First-principles data

Formula & Space group & Case & Method & Remark & Result \\
\hline
beta-Ga2O3 & C2/m & Ti on Ga's site next to a vacancy of O, on the Ga site with 6 O neighbours at a mean 2.00 Å and the O site with 3 Ga neighbours at a mean 1.87 Å, net spin 0 μB at charge +1 and 1 μB at charge 0 & DD-r2SCAN & the pair isn't bound at some charges; the host also self-traps holes; such values missed their lab check & luminescence band width at 0 K for capture of a hole by the defect with charge 0 0.54 eV \\
tetragonal TiSrO3 & I4/mcm, no. 140 & Co_Ti center, net spin moment: 1 μB for charge 0, 2 μB for charge -1, metastable defect configuration for charge -1 & DD-r2SCAN & the spin is unsure; a lower electronic state was found; depends on the cell's size; may include a distortion of the host itself; such values missed their lab check & full width at half maximum of the emission band at 0 K for electron capture at charge 0 0.55 eV \\
monoclinic HfO2 & P21/c & Ti on Hf's site next to interstitial N, net spin 1 μB at charge +2 and 0 μB at charge +1 & DD-r2SCAN & a lower electronic state was found; such values missed their lab check & full width at half maximum of the emission band at 0 K for electron capture at charge +2 0.44 eV \\
baddeleyite (ZrO2) & - & Cu_Zr center, spin-polarized, total moment 1 μB at charge state -2 and 0 μB at charge state -3 & DD-r2SCAN & the host also self-traps holes; such values missed their lab check & luminescence band width at 0 K for capture of a hole by the defect with charge -3 0.53 eV \\
alpha-quartz SiO2 & - & nearest-neighbor P_Si–H_i pair, net spin moment: 1 μB for charge -1, 0 μB for charge -2, metastable defect configuration for charge -1 & r2SCAN & one charge is never the lowest (negative U); the pair isn't bound at some charges; such values missed their lab check & luminescence band width at 0 K for capture of a hole by the defect with charge -2 0.56 eV \\
diamond-cubic Ge & Fd-3m & In on Ge's site next to a vacancy of Ge, net spin 1 μB at charge 0 and 0 μB at charge -1 & HISS & it has rearranged away from the named sites; the spin is unsure; such values missed their lab check & full width at half maximum of the emission band at 0 K for electron capture at charge 0 0.05 eV; luminescence band width at 0 K for capture of a hole by the defect with charge -1 0.05 eV \\
4H-SiC & - & nearest-neighbor As_Si–Sc_Si pair, hk configuration on Si sites, total magnetic moment 1 μ_B for q = +1 and 0 μ_B for q = 0 & r2SCAN & one charge would lose its carrier to a band; such values missed their lab check & full width at half maximum of the emission band at 0 K for electron capture at charge +1 0.37 eV \\
cubic Y2O3 & Ia-3, no. 206 & Ni_Y center, at the Y site with 6 O neighbors (average distance 2.28 Å), spin moment 0 μB in the +1 charge state and 1 μB in the 0 charge state & HISS & a lower electronic state was found; such values missed their lab check & full width at half maximum of the emission band at 0 K for electron capture at charge +1 0.55 eV \\
AlN & - & Cr_Al center, spin-polarized, total moment 3 μB at charge state 0 and 4 μB at charge state -1 & r2SCAN & such values missed their lab check & full width at half maximum of the emission band at 0 K for electron capture at charge 0 0.57 eV; luminescence band width at 0 K for capture of a hole by the defect with charge -1 0.56 eV \\
sapphire (Al2O3) & - & nearest-neighbor F_O–V_O pair, net spin moment: 0 μB for charge +3, 1 μB for charge +2, metastable defect configuration for charge +3 & HSE06 & the pair isn't bound at some charges; such values missed their lab check & full width at half maximum of the emission band at 0 K for electron capture at charge +3 0.76 eV; luminescence band width at 0 K for capture of a hole by the defect with charge +2 0.75 eV \\
MgO & - & substitutional vanadium on the Mg site, spin-polarized, total moment 2 μB at charge state +1 and 3 μB at charge state 0 & r2SCAN & such values missed their lab check & full width at half maximum of the emission band at 0 K for electron capture at charge +1 0.76 eV \\
ordered Hf0.5Zr0.5O2 & Pc, no. 7 & C_O center, 2Hf+2Zr-coordinated O site (mean 2.19 Å), net spin polarization 0 μB in the +4 charge state and 1 μB in the +3 charge state, +4 state taken in its metastable configuration & HSE06 & it has rearranged away from the named sites; the host also self-traps holes; such values missed their lab check & luminescence band width at 0 K for capture of a hole by the defect with charge +3 0.57 eV \\